With PBEsol, we obtain for CaLaNi2Pb2 in P-3m1 an electronic DOS in a window of about ±0.2 eV centered on the Fermi energy of 0.719 states/eV per atom, a Hill-averaged shear modulus G_H of 29.21 GPa, a VRH Young's modulus of 76.45 GPa, an elastic stiffness coefficient c11 of 130.3 GPa, an elastic stiffness coefficient c12 of 78.92 GPa and an elastic stiffness coefficient c13 of 46.36 GPa.
With r2SCAN, we obtain for Rh8 V1 in I4/mmm, No. 139 an electronic DOS in a window of about ±0.2 eV centered on the Fermi energy of 1.018 states/eV per atom.